Q: What does DFT (r2SCAN) give for ordered Mg0.2Zn0.8Au [#123] (remark: metallic, and in good metals electrons carry most of the heat)?
A: The ratio of bulk modulus to shear modulus is 4.59, the longitudinal sound velocity is 3.48 km s⁻¹, the transverse elastic wave velocity vt is 1.43 km s⁻¹, the average speed of sound is 1.62 km s⁻¹, the TD is 191 K and the minimum lattice thermal conductivity is 0.56 W/(m·K).

Q: What does r2SCAN+U give for Ti7Cr2O17 [#2]?
A: The ratio of bulk modulus to shear modulus is 1.87, the longitudinal sound velocity is 9.11 km s⁻¹, the transverse elastic wave velocity vt is 5.09 km s⁻¹, the average speed of sound is 5.67 km s⁻¹, the TD is 773 K and the minimum lattice thermal conductivity is 2.3 W/(m·K).

Task: estimate the DFT (r2SCAN) result for YFeCoSi2 [I-4m2] (remark: metallic, and in good metals electrons carry most of the heat).
Answer: ratio of bulk modulus to shear modulus 1.18, longitudinal sound velocity 6.66 km s⁻¹, transverse elastic wave velocity vt 4.20 km s⁻¹, average speed of sound 4.63 km s⁻¹, TD 563 K and minimum lattice thermal conductivity 1.4 W/(m·K)

Q: What does DFT (r2SCAN) give for ZnCa5O6 [#12]?
A: The ratio of bulk modulus to shear modulus is 1.78, the longitudinal sound velocity is 7.53 km s⁻¹, the transverse elastic wave velocity vt is 4.27 km s⁻¹, the average speed of sound is 4.75 km s⁻¹, the TD is 600 K and the minimum lattice thermal conductivity is 1.6 W/(m·K).

Q: What does DFT (r2SCAN) give for MnIr3Al2 [P4/mmm] (remark: metallic, and in good metals electrons carry most of the heat)?
A: The ratio of bulk modulus to shear modulus is 1.86, the longitudinal sound velocity is 5.43 km s⁻¹, the transverse elastic wave velocity vt is 3.04 km s⁻¹, the average speed of sound is 3.38 km s⁻¹, the TD is 421 K and the minimum lattice thermal conductivity is 1.1 W/(m·K).

Task: estimate the DFT (r2SCAN) result for Mn5Ge [#65] (remark: metallic, and in good metals electrons carry most of the heat).
Answer: ratio of bulk modulus to shear modulus 1.44, longitudinal sound velocity 4.50 km s⁻¹, transverse elastic wave velocity vt 2.70 km s⁻¹, average speed of sound 2.99 km s⁻¹, TD 370 K and minimum lattice thermal conductivity 0.95 W/(m·K)

Q: What does r2SCAN+rVV10 give for C30H24N4 [#2]?
A: The ratio of bulk modulus to shear modulus is 2.26, the longitudinal sound velocity is 3.54 km s⁻¹, the transverse elastic wave velocity vt is 1.87 km s⁻¹, the average speed of sound is 2.09 km s⁻¹, the TD is 296 K and the minimum lattice thermal conductivity is 0.92 W/(m·K).

Q: What does DFT (r2SCAN) give for Ru4CoSc5 [#123] (remark: metallic, and in good metals electrons carry most of the heat)?
A: The ratio of bulk modulus to shear modulus is 2.34, the longitudinal sound velocity is 5.54 km s⁻¹, the transverse elastic wave velocity vt is 2.89 km s⁻¹, the average speed of sound is 3.23 km s⁻¹, the TD is 381 K and the minimum lattice thermal conductivity is 0.99 W/(m·K).

Q: What does r2SCAN+U give for BiVO5P [#2]?
A: The ratio of bulk modulus to shear modulus is 1.93, the longitudinal sound velocity is 4.77 km s⁻¹, the transverse elastic wave velocity vt is 2.64 km s⁻¹, the average speed of sound is 2.94 km s⁻¹, the TD is 373 K and the minimum lattice thermal conductivity is 1.0 W/(m·K).

Task: estimate the DFT (r2SCAN) result for Al2(CN2)3 [R-3c].
Answer: ratio of bulk modulus to shear modulus 1.93, longitudinal sound velocity 8.78 km s⁻¹, transverse elastic wave velocity vt 4.86 km s⁻¹, average speed of sound 5.42 km s⁻¹, TD 733 K and minimum lattice thermal conductivity 2.1 W/(m·K)

Q: What does DFT (r2SCAN) give for In5CuSr [#123] (remark: metallic, and in good metals electrons carry most of the heat)?
A: The ratio of bulk modulus to shear modulus is 2.94, the longitudinal sound velocity is 3.14 km s⁻¹, the transverse elastic wave velocity vt is 1.52 km s⁻¹, the average speed of sound is 1.71 km s⁻¹, the TD is 174 K and the minimum lattice thermal conductivity is 0.40 W/(m·K).

Q: What does DFT (r2SCAN) give for MgCu4Zn [F-43m] (remark: metallic, and in good metals electrons carry most of the heat)?
A: The ratio of bulk modulus to shear modulus is 3.15, the longitudinal sound velocity is 4.80 km s⁻¹, the transverse elastic wave velocity vt is 2.27 km s⁻¹, the average speed of sound is 2.55 km s⁻¹, the TD is 320 K and the minimum lattice thermal conductivity is 0.92 W/(m·K).

Task: estimate the DFT (r2SCAN) result for InAg6Ca12 [#204] (remark: metallic, and in good metals electrons carry most of the heat).
Answer: ratio of bulk modulus to shear modulus 2.72, longitudinal sound velocity 3.47 km s⁻¹, transverse elastic wave velocity vt 1.72 km s⁻¹, average speed of sound 1.93 km s⁻¹, TD 184 K and minimum lattice thermal conductivity 0.39 W/(m·K)

Task: estimate the DFT (r2SCAN) result for laurionite-type barium hydroxychloride.
Answer: ratio of bulk modulus to shear modulus 3.10, longitudinal sound velocity 3.70 km s⁻¹, transverse elastic wave velocity vt 1.76 km s⁻¹, average speed of sound 1.98 km s⁻¹, TD 224 K and minimum lattice thermal conductivity 0.58 W/(m·K)

Q: What does r2SCAN+rVV10 give for C15H9ClO [#4]?
A: The ratio of bulk modulus to shear modulus is 2.61, the longitudinal sound velocity is 3.58 km s⁻¹, the transverse elastic wave velocity vt is 1.81 km s⁻¹, the average speed of sound is 2.02 km s⁻¹, the TD is 279 K and the minimum lattice thermal conductivity is 0.86 W/(m·K).

Task: estimate the DFT (r2SCAN) result for Ga3Rh4Ni [#47] (remark: metallic, and in good metals electrons carry most of the heat).
Answer: ratio of bulk modulus to shear modulus 2.46, longitudinal sound velocity 5.59 km s⁻¹, transverse elastic wave velocity vt 2.87 km s⁻¹, average speed of sound 3.21 km s⁻¹, TD 404 K and minimum lattice thermal conductivity 1.1 W/(m·K)